Calculated properties

LDA run on CaMg2Au2 (space group #139) (remark: without LO-TO splitting) finished: top optical phonon = 328 cm-1
r2SCAN+rVV10 run on VB3 (space group #12) finished: density of states within about 0.2 eV of the Fermi level = 0.173 states/eV per atom
GGA-PBEsol run on fluorite-type cobalt disilicide (space group #225) finished: phonon-limited resistivity at 300 K = 9.1 μΩ cm; vs experiment: resistivity = 15 μΩ cm (fluorite, 298 K, approximate)
HSE06+BSE run on Ba2LaTaO6 (space group #148) (remark: doubtful) finished: binding energy of the lowest direct exciton = 0.672 eV, refractive index at 589 nm with excitons = 2.192
GGA-PBEsol run on ZrIrPdAl (space group #216) finished: bulk modulus = 194 GPa
MACE-MPA-0 (machine-learned potential) run on VNb2CN2 (space group #139) finished: lowest optical phonon at the zone centre (negative if imaginary) = 92.74 cm⁻¹
HSE06 run on Pt2PdGa (space group Fmmm) finished: density of states within about 0.2 eV of the Fermi level = 0.436 states/eV per atom
GGA-PBEsol run on MoPtNi2 (space group I-4m2) finished: lowest optical phonon at the zone centre (negative if imaginary) = 159.8 cm⁻¹, resistivity from phonons at 300 K (in the basal plane) = 18.73 μΩ cm, resistivity from phonons at 300 K (along c) = 51.13 μΩ cm, electron-phonon coupling constant λ = 0.378, electrons' mean free path at 300 K = 4.561 nm